compound & system & theory & remark & result \\
\hline
SiH$_3$F* → SiH$_2$F* + H* on Mo(110) & - & RPBE//rev-vdW-DF2 & it probably has a faster way to split & activation barrier from the adsorbed reactant 0.02 eV; energy of the transition state relative to the gas-phase reactant -1.85 eV \\
surface reaction NH$_3$(ads) → NH$_2$(ads) + H(ads) on Ru(0001) precovered with 1.3 ethylcyclopentadienyl groups per nm² & slab area 1.59 × 10⁻¹⁴ cm² per cell & rev-vdW-DF2 & this method missed its lab check on clean surfaces' barriers & activation barrier from the adsorbed reactant 1.25 eV; reverse activation barrier from the separately adsorbed products 1.45 eV \\